First-principles data

According to DFT (r2SCAN), InSc2N (space group No. 194) has a density of 5.30 g/cm³, an energy above competing phases of 40 meV/atom, a cohesive energy of 5.14 eV/atom and a states at Fermi level of 0.54 per eV per atom.
According to r²SCAN's bands fitted to HSE06's (with spin-orbit coupling), Pt3SeS2 (space group No. 131) (temperature: 900, bands: hse06, carriers: holes, doping: 19) has a band gap of the bands used, in HSE06 with spin-orbit coupling of 1.43 eV.